Computed values

Mo(110) (clean) vs. a-SiO₂ (4.1 OH nm⁻²), initial uptake of bis(cyclopentadienyl)dihydridomolybdenum after the inhibitor aniline (100 Pa; a layer with a one-molecule gap in each cell wherever it stays), under 10 Pa of precursor / transition-state theory on optB88-vdW//r2SCAN+rVV10 (no better than guessing on published processes) (remark: r2SCAN+rVV10 missed its lab check on sticking probabilities; first steps on ideal surfaces, not a film's selectivity; one patch of a glass that a learned potential made; the slab has a lower form; this approach missed its lab check on selectivity; uptake on Mo(110) may be too high; uptake on SiO2 may be too high) / log10 of the Mo(110)/SiO₂ uptake rate ratio at 350 °C: 3.4